Calculated properties

bare α-quartz SiO2(0001), closed by siloxane bridges, surface Si atom (bonded to 4 O, and to N of the adsorbate; 0.1 Å above the adsorbate-free surface's top heavy atom) beside the adsorbed product of the step Hf(NEtMe)4 → Hf(NEtMe)3* + NEtMe*, coverage 0.70 per nm² | r2SCAN ΔSCF on r2SCAN+rVV10 geometries (remark: its lab check passed, but had no case like this; the product may have lower forms) | Si 2p3/2 binding energy (referenced to the vacuum level of the adsorbate-free surface, calibrated to one measured line): 108.37 eV | Si 2p3/2 binding energy shift relative to the substrate peak: -0.61 eV | initial-state contribution to the substrate-referenced silicon 2p3/2 binding-energy shift: -0.08 eV | relaxation contribution to the Si 2p3/2 chemical shift with respect to the substrate peak: -0.53 eV
Si(100)-(2×1):H,OH with one of each on every dimer and all OH along the same edge of the row, surface Si atom (bonded to 3 Si, and to Si of the adsorbate; 1.6 Å below the adsorbate-free surface's top heavy atom) beside reacted SiF2 (turned into F2HOSi (with OH from the slab, on Si)), coverage 0.85 per nm² | HSE06 ΔSCF on r2SCAN+rVV10 geometries (remark: its lab check passed, but had no case like this; the surface is metastable, as it has a lower form; other products may be lower) | Si 2p3/2 binding energy (referenced to the vacuum level of the adsorbate-free surface, calibrated to one measured line): 103.82 eV | Si 2p3/2 binding energy shift relative to the substrate peak: 0.14 eV
hydroxylated ($\bar{1}$11) face of monoclinic-phase HfO$_{2}$ bearing 2.3 terminal and 2.3 bridging OH groups per square nanometer, Si atom (bonded to 2 H and N, and to 2 O of the surface) of intact adsorbed SiH3(NMe2), coverage 0.76 per nm² | r2SCAN ΔSCF on r2SCAN+rVV10 geometries (remark: its lab check passed, but had no case like this) | Si 2p3/2 binding energy (referenced to the vacuum level of the adsorbate-free surface, calibrated to one measured line): 106.23 eV
(2×1)-reconstructed Si$_{0.5}$Ge$_{0.5}$(100) with each dimer atom capped by a single H, surface Si atom (bonded to H, Si and Ge, and to F of the adsorbate; level with the adsorbate-free surface's top heavy atom) beside reacted SF4 (split into F3S (on Ge) and F (on Si)), coverage 0.82 per nm² | r2SCAN ΔSCF on r2SCAN+rVV10 geometries (remark: its lab check passed, but had no case like this; one random arrangement of the alloy; other products may be lower) | Si 2p3/2 binding energy (referenced to the vacuum level of the adsorbate-free surface, calibrated to one measured line): 105.23 eV | Si 2p3/2 binding energy shift relative to the substrate peak: 1.28 eV | initial-state contribution to the substrate-referenced silicon 2p3/2 binding-energy shift: 0.54 eV | relaxation contribution to the Si 2p3/2 chemical shift with respect to the substrate peak: 0.74 eV
bare β-Si$_{3}$N$_{4}$ (0001) surface, surface Si atom (bonded to 3 N, and to O of the adsorbate; 0.3 Å below the adsorbate-free surface's top heavy atom; Si-N 1.61 to 1.78 Å, Si-adsorbate O 1.83 Å) beside intact adsorbed hexafluoroacetylacetone (enol), coverage 0.67 per nm² | HSE06 ΔSCF on r2SCAN+rVV10 geometries (remark: its lab check passed, but had no case like this; the surface is metastable, as it has a lower form; at best metastable, as a reacted form is lower) | Si 2p3/2 binding energy (referenced to the vacuum level of the adsorbate-free surface, calibrated to one measured line): 107.42 eV | Si 2p3/2 binding energy shift relative to the substrate peak: 0.61 eV
clean NiSi(010) (Pnma setting, b the shortest axis), surface Si atom (bonded to 4 Ni and Si, and to O of the adsorbate; level with the adsorbate-free surface's top heavy atom) beside intact adsorbed Cr(CO)6, coverage 0.89 per nm² | r2SCAN ΔSCF on r2SCAN+rVV10 geometries (remark: its lab check passed, but had no case like this; the thin slab distorts; the surface is metastable, as it has a lower form; at best metastable, as a reacted form is lower) | Si 2p3/2 core-level binding energy relative to E$_{F}$ (calibrated against one experimental peak): 99.78 eV | Si 2p3/2 binding energy shift relative to the substrate peak: 0.21 eV | initial-state contribution to the substrate-referenced silicon 2p3/2 binding-energy shift: -0.01 eV | relaxation contribution to the Si 2p3/2 chemical shift with respect to the substrate peak: 0.22 eV
hydroxylated wurtzite ZnO(10$\bar{1}$0) slab with surface densities of 3.0 terminal OH, 3.0 bridging OH and 3.0 H$_{2}$O per nm², Si atom (in Cl5Si2; bonded to 3 Cl and Si) of the adsorbed product of the step O-H* + Si2Cl6 → O-Si(SiCl3)Cl2* + HCl (SiCl3 = trichlorosilyl), coverage 0.75 per nm² | HSE06 ΔSCF on r2SCAN+rVV10 geometries (remark: its lab check passed, but had no case like this; the product may have lower forms) | Si 2p3/2 binding energy (referenced to the vacuum level of the adsorbate-free surface, calibrated to one measured line): 107.89 eV